Computed values

formula; space group; method; density of states at the Fermi level [per eV per atom]
La2Ni3Zn2; C2/m, monoclinic; DFT-r2SCAN; 0.59
Y4Rh2Pt; R-3m, rhombohedral; DFT-r2SCAN; 0.45
Sc4Cr2Si3C3; C2/c, monoclinic; DFT-r2SCAN; 0.26
NaCeRhH6; F-43m, cubic; DFT-r2SCAN; 0.29
LaYAlGe; Amm2; DFT-r2SCAN; 0.53
BaPdAuGa2; P4/nmm; DFT-r2SCAN; 0.57
W2Ni21B6; Fm-3m, cubic; DFT-r2SCAN; 0.53
TaFe4Pt; F-43m, cubic; DFT-r2SCAN; 0.33
In4GaBi3; C2/m, monoclinic; r²SCAN+rVV10; 0.43
Ca3Zn3Al; C2/m, monoclinic; DFT-r2SCAN; 0.55
Mg3PtN; Pm-3m; DFT-r2SCAN; 0.32
Ca3CuAl3Ge2; P-62m; DFT-r2SCAN; 0.19
Mg2Cu3Au4; C2/m; DFT-r2SCAN; 0.25
MnRh3Pt; P2_1/m, monoclinic; DFT-r2SCAN; 1.10
LaAg3Au; P2_1/m, monoclinic; DFT-r2SCAN; 0.55
Y2Co5B4; Fmmm, orthorhombic; DFT-r2SCAN; 0.29
La2MnPt4Ga3; P-4m2; DFT-r2SCAN; 0.64
Tb4Bi3; I-43d, cubic; r²SCAN+rVV10; 0.59
Sr2ZnAl2; C2/m; DFT-r2SCAN; 0.58
Sr4CrRe2O12; R-3m, rhombohedral; r²SCAN+U; 0.20
FeNiPd4; Cmmm, orthorhombic; DFT-r2SCAN; 0.60
Sr3Au4As2; C2/m, monoclinic; r²SCAN+rVV10; 0.19
Ru3CuAl4; Pmmm, orthorhombic; DFT-r2SCAN; 0.23
ZrMnNiSi2; I-4m2, tetragonal; DFT-r2SCAN; 0.55
SbP2; C2/m; r²SCAN+rVV10; 0.11
SrAlSi2; P-3m1, trigonal; DFT-r2SCAN; 0.16
Y3Nb3Ru10B4; Amm2, orthorhombic; DFT-r2SCAN; 0.52
Ta2V4C3P3; C2/c, monoclinic; DFT-r2SCAN; 0.43
Y3MgNi; P21/m; DFT-r2SCAN; 0.69
HfIrGe; Pnma, orthorhombic; DFT-r2SCAN; 0.58
SrCa2LaAu4; R-3m, rhombohedral; DFT-r2SCAN; 0.57
BaMg4In; Cmcm; DFT-r2SCAN; 0.53